DFT results

compound & case & theory & remark & initial-state Bader charge of Hf (no core hole) [e] & Bader charge on Hf in the core-hole state, including the charge of the hole [e] \\
\hline
pristine (001) facet of m-HfO$_2$ & surface Hf atom (bonded to 6 O, and to O of the adsorbate; 1.2 Å below the adsorbate-free surface's top heavy atom) beside intact adsorbed CO2, surface coverage 0.95 nm⁻² & r²SCAN on r²SCAN+rVV10 geometries & the surface is metastable, as it has a lower form & 2.63 & 2.78 \\